Computed values

r2SCAN+U predicts that DyCrO4 in I4122 has a single-crystal elastic constant C11 of 243 GPa, a single-crystal elastic constant C12 of 63.4 GPa, a single-crystal elastic constant C13 of 93.4 GPa, a single-crystal elastic constant C33 of 329 GPa, a single-crystal elastic constant C44 of 51.7 GPa and a single-crystal elastic constant C66 of 17.2 GPa.
r2SCAN+rVV10 gives C5H5NICl in P-1 a single-crystal elastic constant C44 of 3.3 GPa, a single-crystal elastic constant C55 of 9.3 GPa, a single-crystal elastic constant C66 of 5.9 GPa, a single-crystal elastic constant C14 of 2.0 GPa, a single-crystal elastic constant C15 of 3.5 GPa and a single-crystal elastic constant C16 of 1.7 GPa.
r2SCAN+rVV10 gives α-AuSe in C2/m a single-crystal elastic constant C11 of 49.7 GPa, a single-crystal elastic constant C12 of 49.0 GPa, a single-crystal elastic constant C13 of 9.4 GPa, a single-crystal elastic constant C22 of 124 GPa, a single-crystal elastic constant C23 of 8.9 GPa and a single-crystal elastic constant C33 of 68.2 GPa.
r2SCAN meta-GGA predicts that Sc12Co6Si in Im-3 has a single-crystal elastic constant C11 of 135 GPa, a single-crystal elastic constant C12 of 53.3 GPa and a single-crystal elastic constant C44 of 44.1 GPa.
r2SCAN meta-GGA predicts that SrCo2GaN in Cmcm has a single-crystal elastic constant C44 of 44.9 GPa, a single-crystal elastic constant C55 of 77.9 GPa and a single-crystal elastic constant C66 of 53.6 GPa.
r2SCAN+U predicts that Ba2MnV2O8(OH) in P21/m has a single-crystal elastic constant C46 of 0.9 GPa.
r2SCAN meta-GGA predicts that PrPtSn in Pnma has a single-crystal elastic constant C44 of 56.5 GPa, a single-crystal elastic constant C55 of 42.8 GPa and a single-crystal elastic constant C66 of 42.3 GPa.
r2SCAN+rVV10 predicts that InNb4Te8 in Imm2 (remark: elastically unstable) has a single-crystal elastic constant C11 of 94.8 GPa, a single-crystal elastic constant C12 of 33.5 GPa, a single-crystal elastic constant C13 of 40.2 GPa, a single-crystal elastic constant C22 of 111 GPa, a single-crystal elastic constant C23 of 44.2 GPa and a single-crystal elastic constant C33 of 92.7 GPa.
r2SCAN meta-GGA gives Y5Pt2Sb in I4/mcm a single-crystal elastic constant C11 of 106 GPa, a single-crystal elastic constant C12 of 55.3 GPa, a single-crystal elastic constant C13 of 65.4 GPa, a single-crystal elastic constant C33 of 81.9 GPa, a single-crystal elastic constant C44 of 40.3 GPa and a single-crystal elastic constant C66 of 31.0 GPa.
r2SCAN meta-GGA gives RuAs3 in P-1 a single-crystal elastic constant C24 of -15.3 GPa, a single-crystal elastic constant C25 of 2.7 GPa, a single-crystal elastic constant C26 of -31.0 GPa, a single-crystal elastic constant C34 of -1.5 GPa, a single-crystal elastic constant C35 of -13.5 GPa and a single-crystal elastic constant C36 of -1.8 GPa.
r2SCAN meta-GGA gives Ti5Zn in Cmmm a single-crystal elastic constant C11 of 145 GPa, a single-crystal elastic constant C12 of 97.7 GPa, a single-crystal elastic constant C13 of 82.3 GPa, a single-crystal elastic constant C22 of 144 GPa, a single-crystal elastic constant C23 of 91.4 GPa and a single-crystal elastic constant C33 of 145 GPa.
r2SCAN+rVV10 gives SrFeP in P4/nmm a single-crystal elastic constant C11 of 110 GPa, a single-crystal elastic constant C12 of 12.6 GPa, a single-crystal elastic constant C13 of 20.6 GPa, a single-crystal elastic constant C33 of 46.9 GPa, a single-crystal elastic constant C44 of 17.0 GPa and a single-crystal elastic constant C66 of 49.9 GPa.
r2SCAN meta-GGA predicts that ZnSe3O9 in Cc has a single-crystal elastic constant C44 of 12.5 GPa, a single-crystal elastic constant C55 of 11.5 GPa, a single-crystal elastic constant C66 of 8.1 GPa, a single-crystal elastic constant C15 of -9.7 GPa, a single-crystal elastic constant C25 of -1.6 GPa and a single-crystal elastic constant C35 of -12.4 GPa.
r2SCAN meta-GGA predicts that YSc(BO3)2 in R-3 has a single-crystal elastic constant C11 of 310 GPa, a single-crystal elastic constant C12 of 127 GPa, a single-crystal elastic constant C13 of 111 GPa, a single-crystal elastic constant C33 of 186 GPa, a single-crystal elastic constant C44 of 69.3 GPa and a single-crystal elastic constant C14 of 28.9 GPa.
r2SCAN meta-GGA predicts that Ti3NbMn4 in Pmmm has a single-crystal elastic constant C44 of 94.3 GPa, a single-crystal elastic constant C55 of 46.5 GPa and a single-crystal elastic constant C66 of 53.2 GPa.
r2SCAN meta-GGA gives BaCu2Ge3O9·H2O in Cmcm a single-crystal elastic constant C11 of 227 GPa, a single-crystal elastic constant C12 of 59.8 GPa, a single-crystal elastic constant C13 of 71.9 GPa, a single-crystal elastic constant C22 of 119 GPa, a single-crystal elastic constant C23 of 56.3 GPa and a single-crystal elastic constant C33 of 184 GPa.